Computed values

With DFT-r2SCAN, we obtain for Sr5Ir2Ga5 in C2/m a computed fundamental gap including spin–orbit effects of 0.00 eV. Calculations on La4RhSe2S in P2/m with r²SCAN+rVV10 yield a 5d orbital population per La atom (occupied states) of 2.0, a DOS-weighted average of E − E_F over occupied La 5d states of -2.80 eV, a 4f orbital population per La atom (occupied states) of 0.2, a DOS-weighted average of E − E_F over occupied La 4f states of -2.42 eV, a 4d orbital population per Rh atom (occupied states) of 8.3 and a DOS-weighted average of E − E_F over occupied Rh 4d states of -2.46 eV.